amorphous In-Ga-Zn oxide (In:Ga:Zn = 4:1:1), O atom (bonded to 1 In and 2 Ga; 3.80 Å from the defect) at an O vacancy holding one H (charge +1; as H on metal; the missing O was bonded to 3 In and 1 Ga; nearest metals In at 2.1 Å, Ga at 2.2 Å, In at 2.3 Å, In at 2.7 Å and Zn at 3.0 Å) / r2SCAN (remark: not checked against measurements; a learned potential made the glass; without the cell's charged background, about 0.2 eV higher per unit of positive charge; with the core hole its sign may differ) / O 1s binding energy shift without final-state effects, relative to the O average in the defect-free film: 0.35 eV / initial-state ΔBE(O 1s) vs. the same atom without the defect: -0.02 eV
a-InZnO (In:Zn = 1:3), O atom (bonded to 2 In and 2 Zn at 2.07 to 2.29 Å), pristine structure from quench run 3 / HSE06 on r2SCAN geometries (remark: such values missed their lab check; a learned potential made the glass) / electric quadrupole coupling constant C_Q of the O-17 nucleus: -2.59 MHz
wurtzite ZnO with Mg on 8.33% of the cation sites, stress-free, one quasi-random Zn44Mg4O48 cell, single domain / HSE06 (remark: the same calculation in r2SCAN+rVV10 missed its lab check) / piezoelectric strain constant d33: 10.4 pm/V / piezoelectric strain constant d31: -5.0 pm/V / piezoelectric strain constant d15: -9.9 pm/V / d33,f with in-plane substrate clamping, along c: 5.58 pm/V
RhH(CO)2 + H → Rh(CO)2 + H2 reaction with all species adsorbed on Rh(111) / harmonic transition-state theory on rev-vdW-DF2 (remark: this method missed its lab check on barriers; the barrier may be too low, as DFT didn't follow the whole path) / common logarithm of the rate constant of the forward reaction in s⁻¹ per site, at 200 °C and unit coverages: 3.4 / common logarithm of the rate constant of the forward reaction in s⁻¹ per site, at 300 °C and unit coverages: 5.6 / common logarithm of the rate constant of the forward reaction in s⁻¹ per site, at 400 °C and unit coverages: 7.1 / log10 of the reverse rate constant in s⁻¹ at 300 °C, per site at unit coverages: 8.5
β-Si3N4(0001) (OH: 6.0 nm⁻², NH: 6.0 nm⁻²), etch step (*N)2(*NH)Si(OH) + HF(g) + NH3(g) → (*N)(*NH)SiF(OH) + *NH + NH3(g) (HF breaking the Si-N back bond (to *N), with NH3 as the proton's relay), 1.50 nm² slab model / r2SCAN+rVV10 (remark: the surface is metastable, as it has a lower form) / new Si-F bond length in the product: 1.62 Å / new N-H bond length in the product: 1.02 Å
free-standing Al2O3(001) (θ parent phase, C2/m, thickness of 6 cation layers), planes indexed in a 11.8 × 2.9 × 5.6 Å lattice, strained by -2% along both in-plane axes, bare surfaces / r2SCAN+rVV10 (remark: the same calculation in HSE06 missed its lab check; the k-mesh can miss a band edge) / IE from the bulk valence band edge (two-face mean): 7.19 eV
dissociative attachment process e + AsF2Cl → Cl + AsF2⁻ in the gas phase / r2SCAN-D4//ωB97X-D3(BJ) (remark: not checked against measurements) / reaction threshold energy from thermochemistry at 0 K: 2.50 eV
Cu substituting for Al at the Σ5 (310)[001] symmetric tilt grain boundary in CsCl-type NiAl, one solute atom per 0.78 nm² / r2SCAN (remark: not checked against measurements; the host has moments that may be an artifact) / Rice-Wang change in work of separation per solute atom, solute left in its as-cleaved position (negative if embrittling): 0.57 eV / areal change in separation energy caused by the solute, with no solute rearrangement to other sites on the fracture surface: 0.12 J/m2 / segregation energy at the free surface without solute redistribution after cleavage, zero at a substitutional site in bulk NiAl (negative = segregates): 0.05 eV